| formula | space group | case | functional | calculated E_gap [eV] |
|---|---|---|---|---|
| Ir7Cd | Fm-3m, no. 225 | with the lattice vectors of Ir7In | DFT-HSE06 | 0.0 |